As measured, MnB2 (P6/mmm) has a work function of 4.14 eV (thermionic emission). At the r2SCAN level, the (10-11) surface of AlB2-type MnB2 in P6/mmm shows a workfunction of 4.80 eV.
According to r2SCAN, a (100) slab of ordered TiGe0.75Si0.25 in No. 11 has a workfunction of 4.03 eV.
At the r2SCAN level, a (10-10) slab of TiVGeC in No. 186 shows a workfunction of 4.01 eV.
According to r2SCAN, a (110) slab of spinel AlV2O4 in No. 227 has a workfunction of 4.43 eV.
According to r2SCAN, a (11-22) slab of TaAg2 in No. 191 has a workfunction of 4.40 eV.
According to r2SCAN+rVV10, a (10-11) slab of BiInO2 in No. 194 has a workfunction of 4.54 eV.
According to r2SCAN, a (010) slab of Y3Si in No. 62 has a workfunction of 2.86 eV.
At the r2SCAN level, a (10-12) slab of HgTi3N2 in No. 194 shows a workfunction of 3.47 eV.
At the r2SCAN level, a (150) slab of GdCoAl4 in No. 63 shows a workfunction of 3.91 eV.
According to r2SCAN, a (121) slab of HfVTc in No. 74 has a workfunction of 3.98 eV.
At the r2SCAN level, the (001) surface of Zr2Ti2C3 in C2/m shows a workfunction of 3.37 eV.
According to r2SCAN, a (101) slab of CuAl2-type Ta2Ni (no spin) has a workfunction of 4.34 eV.
At the r2SCAN level, a (0001) slab of Sc5Ru4Pb in No. 166 shows a workfunction of 4.18 eV.
According to r2SCAN, a (001) slab of YMn2Ge2 in No. 139 has a workfunction of 3.13 eV.
According to r2SCAN, a (211) slab of Cu2MnAl Heusler alloy in No. 225 has a workfunction of 4.29 eV.
According to r2SCAN, the (331) surface of Au2Bi in Fd-3m has a workfunction of 4.54 eV.
At the r2SCAN level, the (112) surface of AgSn2Te3 in Immm shows a workfunction of 4.74 eV.
According to r2SCAN, a (101) slab of Hf2Ga in No. 140 has a workfunction of 3.72 eV.
At the r2SCAN level, the (10-12) surface of V2Ru3In in P-3m1 shows a workfunction of 4.62 eV.
According to r2SCAN, a (0001) slab of LaZnSn in No. 194 has a workfunction of 1.75 eV.
At the r2SCAN level, a (010) slab of RbN2 in No. 71 shows a workfunction of 1.16 eV.
At the r2SCAN level, a (211) slab of Cu8Ga in No. 139 shows a workfunction of 4.45 eV.
According to r2SCAN, a (110) slab of Ti2NbPd in No. 225 has a workfunction of 4.25 eV.
At the r2SCAN level, a (213) slab of Ti2Ni in No. 139 (no spin) shows a workfunction of 3.66 eV.